Calculated properties

Hg$_{4}$Se$_{3}$Te in Pmm2, No. 25 by r2SCAN -> formation energy -0.23 eV/atom
Ga2AlPSb2 in P3m1 by LDA -> formation energy -0.19 eV/atom
Rb2K2SeS in Pmn21 by r2SCAN -> formation energy -1.27 eV/atom
Tl2SnTe in I-42d by GAM -> formation energy 0.06 eV/atom
InGaS2Se in Cm by r2SCAN -> formation energy -0.74 eV/atom
MgO$_{7}$Zn$_{6}$ in R3m, No. 160 by r²SCAN+D3(BJ) (remark: doubtful: it includes the strain energy of another functional's geometry) -> formation energy -1.81 eV/atom
AlNiRhTi in F$\bar{4}$3m, No. 216 by r2SCAN -> formation energy -0.81 eV/atom
Se$_{3}$TaTeW in P3m1, No. 156 by LDA -> formation energy -0.55 eV/atom
Fr2MnI4Cl2 in I4/mmm by HSE06 -> formation energy -1.20 eV/atom
Hf$_{2}$MgPd$_{3}$ in P4/mmm, No. 123 by r2SCAN -> formation energy -0.67 eV/atom
GaIn2AlN4 in #82 by LDA -> formation energy -0.67 eV/atom
Sc3CoAl3Si2 in P-62m by HSE06 -> formation energy -0.74 eV/atom